formula, case, theory, remark, result
gas-phase reaction [Mo(OH)4]2 → 2 Mo(OH)4, -, a collision-limit estimate on r²SCAN-D4//PBE0-D3(BJ), not checked against measurements; a ground state's spin is unsure, upper bound on log10(k∞/s⁻¹) at 200 °C 1.2; upper bound on log10(k∞/s⁻¹) at 300 °C 4.6; upper bound on log10(k∞/s⁻¹) at 400 °C 7.0
t-ZrO2, "substitutional nickel on the zirconium site, with the pure elements as reservoirs", rev-vdW-DF2 with HSE06 band edges, not checked against measurements, defect formation energy with EF halfway between the VBM and CBM 9.00 eV; stable charge state q at midgap EF -2 e